We ran DFT-r2SCAN on an O atom (bonded to 1 In and 2 Ga; 3.34 Å from the defect) at interstitial H (charge +1; as a hydroxyl; nearest metals Ga at 2.3 Å, In at 2.6 Å, Ga at 2.7 Å, In at 2.9 Å and In at 2.9 Å) in amorphous In-Ga oxide (In:Ga = 1:5) (remark: such values missed their lab check; a learned potential made the glass) and found that its ¹⁷O quadrupole coupling C_Q (eQV_zz/h) is 5.94 MHz and its quadrupole asymmetry parameter η is 0.33.
When an O atom (bonded to 2 In and 2 Zn; 3.09 Å from the defect) at an O vacancy holding two H (charge +2; as one H on metal and a hydroxyl; the missing O was bonded to 2 In and 1 Zn; nearest metals Zn at 1.8 Å, In at 2.2 Å, In at 2.5 Å, In at 3.4 Å and In at 3.4 Å) in In-Zn-O in the amorphous phase (In:Zn at. ratio 5:1) is calculated with DFT-r2SCAN (remark: such values missed their lab check; a learned potential made the glass; the sign means little, as η is near 1), the ¹⁷O quadrupole coupling C_Q (eQV_zz/h) is 1.36 MHz and the quadrupole asymmetry parameter η is 0.93.
We ran LAK on r2SCAN geometries on an O atom (bonded to 2 In and 1 Ga; 3.58 Å from the defect) at interstitial H (charge -1; as H on metal; nearest metals In at 1.8 Å, In at 2.0 Å, Ga at 2.9 Å, In at 3.1 Å and In at 3.3 Å) in In-Ga-O in the amorphous phase (In:Ga at. ratio 3:1) (remark: such values missed their lab check; a learned potential made the glass; usually not the lowest form at this charge) and found that its ¹⁷O quadrupole coupling C_Q (eQV_zz/h) is 4.96 MHz.
We ran HSE06 on r2SCAN geometries on an O atom (neighbours Ga at 1.90 Å (which has 3 O), Ga at 1.91 Å (5 O), In at 2.14 Å (6 O); 2.98 Å from the defect) at an O vacancy holding one H (charge -1; as H on metal; the missing O was bonded to 3 Ga; nearest metals Ga at 1.9 Å, Ga at 2.2 Å, Ga at 2.5 Å, Ga at 2.5 Å and Ga at 2.9 Å) in In-Ga-O in the amorphous phase (In:Ga at. ratio 1:2) (remark: such values missed their lab check; a learned potential made the glass; metals trap two of the electrons, and in HSE06 such forms are almost never as stable as charge +1; includes a lasting rearrangement of the glass) and found that its ¹⁷O quadrupole coupling C_Q (eQV_zz/h) is 5.81 MHz and its quadrupole asymmetry parameter η is 0.28.
When an O atom (bonded to 2 Ga and 1 Zn; to 1 Ga and 3 Zn without the defect; 2.83 Å from the defect) at interstitial H (charge -1; as H on metal; nearest metals Ga at 1.5 Å, Ga at 2.7 Å, Ga at 2.8 Å, Ga at 3.2 Å and Zn at 3.3 Å) in amorphous InGaZnO4 of low density (5.53 g/cm³) is calculated with LAK on r2SCAN geometries (remark: such values missed their lab check; a learned potential made the glass; usually not the lowest form at this charge; includes a lasting rearrangement of the glass), the ¹⁷O quadrupole coupling C_Q (eQV_zz/h) is 2.88 MHz.
We ran r2SCAN with semicore states on an O atom (bonded to 3 In and 1 Ga at 2.01 to 2.29 Å) in In-Ga-O in the amorphous phase (In:Ga at. ratio 1:1) (pristine structure from quench run 8) (remark: such values missed their lab check; a learned potential made the glass) and found that its ¹⁷O quadrupole coupling C_Q (eQV_zz/h) is -2.73 MHz.
We ran HSE06 on r2SCAN geometries on an O atom (bonded to 2 In and 1 Zn; 2.64 Å from the defect) at interstitial H (charge -1; as a hydroxyl; nearest metals Ga at 2.3 Å, Zn at 2.6 Å, Ga at 2.6 Å, In at 2.8 Å and In at 2.8 Å) in amorphous indium gallium zinc oxide with an atomic ratio of In:Ga:Zn = 2:1:3 (remark: such values missed their lab check; a learned potential made the glass; metals trap two of the electrons, and in HSE06 such forms are almost never as stable as charge +1; includes a lasting rearrangement of the glass) and found that its ¹⁷O quadrupole coupling C_Q (eQV_zz/h) is 6.47 MHz.
We ran DFT-r2SCAN on an O atom (neighbours Zn at 2.01 Å (which has 4 O), In at 2.09 Å (4 O), In at 2.24 Å (5 O), In at 2.28 Å (6 O); 2.61 Å from the defect) at an O vacancy (charge 0; the missing O was bonded to 3 In and 1 Zn; nearest metals Zn at 1.6 Å, In at 2.1 Å, In at 2.3 Å, In at 2.8 Å and In at 2.9 Å) in amorphous indium gallium zinc oxide with an atomic ratio of In:Ga:Zn = 5:1:6 (remark: such values missed their lab check; a learned potential made the glass) and found that its ¹⁷O quadrupole coupling C_Q (eQV_zz/h) is 3.02 MHz and its quadrupole asymmetry parameter η is 0.89.
We ran LAK on r2SCAN geometries on an O atom (bonded to 2 In and 1 Ga; to 3 In and 1 Ga without the defect; 3.83 Å from the defect) at an O vacancy holding one H (charge -1; as H on metal; the missing O was bonded to 2 In and 2 Ga; nearest metals Ga at 1.6 Å, Ga at 1.7 Å, In at 2.5 Å, In at 2.9 Å and In at 3.5 Å) in amorphous indium gallium zinc oxide with an atomic ratio of In:Ga:Zn = 3:2:1 (remark: such values missed their lab check; a learned potential made the glass; metals trap two of the electrons, and in HSE06 such forms are almost never as stable as charge +1; includes a lasting rearrangement of the glass) and found that its ¹⁷O quadrupole coupling C_Q (eQV_zz/h) is 4.88 MHz.
When an O atom (bonded to 3 Ga; 2.77 Å from the defect) at interstitial H (charge -1; as a hydroxyl; nearest metals Ga at 2.5 Å, Ga at 2.5 Å, Ga at 2.5 Å, Zn at 2.6 Å and Ga at 3.2 Å) in amorphous Ga-Zn oxide (Ga:Zn = 5:1) is calculated with HSE06 on r2SCAN geometries (remark: such values missed their lab check; a learned potential made the glass; metals trap two of the electrons), the ¹⁷O quadrupole coupling C_Q (eQV_zz/h) is 2.85 MHz.
When an O atom (bonded to 1 In and 2 Zn; 3.26 Å from the defect) at interstitial H (charge +1; as a hydroxyl; nearest metals Zn at 2.4 Å, In at 2.6 Å, Zn at 2.8 Å, In at 2.9 Å and In at 2.9 Å) in In-Zn-O in the amorphous phase (In:Zn at. ratio 2:1) is calculated with HSE06 on r2SCAN geometries (remark: such values missed their lab check; a learned potential made the glass), the ¹⁷O quadrupole coupling C_Q (eQV_zz/h) is -1.91 MHz.
When an O atom (bonded to 2 Ga and 1 Zn at 1.85 to 1.95 Å) in amorphous Ga-Zn oxide (Ga:Zn = 1:2) (defect-free, quenched sample 7) is calculated with r2SCAN with semicore states (remark: such values missed their lab check; a learned potential made the glass), the ¹⁷O quadrupole coupling C_Q (eQV_zz/h) is 6.03 MHz.
When an O atom (bonded to 2 Ga and 1 Zn; 3.08 Å from the defect) at interstitial H (charge +1; as a hydroxyl; nearest metals Ga at 2.3 Å, Ga at 2.6 Å, In at 2.7 Å, Zn at 3.0 Å and Ga at 3.2 Å) in amorphous indium gallium zinc oxide with an atomic ratio of In:Ga:Zn = 1:4:1 is calculated with DFT-r2SCAN (remark: such values missed their lab check; a learned potential made the glass; the sign means little, as η is near 1), the ¹⁷O quadrupole coupling C_Q (eQV_zz/h) is 4.76 MHz and the quadrupole asymmetry parameter η is 0.95.
When an O atom (bonded to 2 Ga and 1 Zn; 2.58 Å from the defect) at an O vacancy (charge +2; the missing O was bonded to 2 Ga and 1 Zn; nearest metals Zn at 1.8 Å, Ga at 2.1 Å, Ga at 2.6 Å, Zn at 3.0 Å and Ga at 3.3 Å) in Ga-Zn-O in the amorphous phase (Ga:Zn at. ratio 2:1) is calculated with HSE06 on r2SCAN geometries (remark: such values missed their lab check; a learned potential made the glass), the ¹⁷O quadrupole coupling C_Q (eQV_zz/h) is 6.49 MHz.
When an O atom (bonded to 3 In and 1 Zn; 3.26 Å from the defect) at an O vacancy holding one H (charge -1; as H on metal; the missing O was bonded to 2 In and 1 Ga; nearest metals In at 1.6 Å, In at 2.1 Å, Ga at 2.4 Å, Zn at 3.6 Å and In at 3.9 Å) in amorphous indium gallium zinc oxide with an atomic ratio of In:Ga:Zn = 10:1:1 is calculated with HSE06 on r2SCAN geometries (remark: such values missed their lab check; a learned potential made the glass; it may ionize in a larger cell; metals trap two of the electrons, and in HSE06 such forms are almost never as stable as charge +1), the ¹⁷O quadrupole coupling C_Q (eQV_zz/h) is 2.13 MHz.
We ran HSE06 on r2SCAN geometries on an O atom (bonded to 1 In, 2 Ga and 1 Zn; to 2 In and 2 Ga without the defect; 2.81 Å from the defect) at two interstitial H from a split H2 (charge 0; as one H on metal and a hydroxyl; the metals nearest to either H are In at 1.7 Å, Zn at 2.5 Å, Ga at 2.6 Å, In at 2.6 Å and Ga at 3.0 Å) in amorphous In-Ga-Zn oxide (In:Ga:Zn = 2:1:1) (remark: such values missed their lab check; a learned potential made the glass; the structure isn't a minimum in HSE06) and found that its ¹⁷O quadrupole coupling C_Q (eQV_zz/h) is 3.66 MHz.